{"compound": "ZrFe5", "space_group": "#216", "system": "at p = 5 GPa", "method": "HSE", "minimum optical phonon frequency ω_min at the Γ point (imaginary modes negative) [cm^-1]": 168.1}
{"compound": "HfTiZnIn", "space_group": "#99", "system": "ε_biax = -1.2% in the (001) plane", "method": "r²SCAN", "density of states N(E) averaged over approximately EF ± 0.2 eV [states/eV per atom]": 0.921, "mean carrier speed at the Fermi energy [10⁵ m/s]": 2.818, "strain energy per atom [meV/atom]": 2.260, "average in-plane stress (tensile positive) [GPa]": -1.820}
{"compound": "La2AgAuIn2Ga4", "space_group": "#5", "system": "ε_biax = -0.8% in the (001) plane", "method": "PET-OMat-S (machine-learned potential)", "average volume per atom [Å3/atom]": 22.6}
{"compound": "CuCoS2", "space_group": "#11", "method": "optB88-vdW", "formation energy per atom [eV atom⁻¹]": -0.50}
{"compound": "Ca2Ag", "space_group": "#139", "method": "GGA-PBEsol", "intrinsic resistivity at 300 K [μΩ·cm]": 12.2}
{"compound": "Ba3InN", "space_group": "#221", "method": "r²SCAN", "lattice parameter a [angstrom]": 5.580, "density [g cm⁻³]": 5.168, "mean distance to the closest neighbouring atom [angstrom]": 3.021, "average distance from N to its 6 nearest neighbors [angstrom]": 2.790}
{"compound": "CdNbPt2", "space_group": "P4/mmm", "method": "r2SCAN-L", "formation energy per atom [eV atom⁻¹]": -0.55}
{"compound": "LiBaSF", "space_group": "#129", "method": "r²SCAN", "density [g cm⁻³]": 4.072, "mean distance to the closest neighbouring atom [angstrom]": 2.554, "lattice parameter a [angstrom]": 4.178, "c [angstrom]": 9.128, "average distance from the Li site to its 8 nearest neighbors [angstrom]": 2.720}
{"compound": "CGe2Si5", "space_group": "#156", "system": "under +2.25% shear between [11-20] and [1-100]", "method": "GGA-PBEsol", "remark": "without LO-TO splitting", "top zone-centre optical mode [cm^-1]": 626}
{"compound": "Zr3S4Te2", "space_group": "#156", "method": "LAK", "remark": "doubtful: it includes the strain energy of another functional's geometry", "formation energy per atom [eV atom⁻¹]": -1.51}
{"compound": "BaAsF", "space_group": "#63", "system": "ε_biax = +2% in the (001) plane", "method": "HSEsol+SOC", "remark": "doubtful", "density of states N(E) averaged over approximately EF ± 0.2 eV [states/eV per atom]": 0.163}
{"compound": "LaPtGe3", "space_group": "I4mm", "method": "PET-OMAD-S (machine-learned potential)", "average volume per atom [Å3/atom]": 19.8}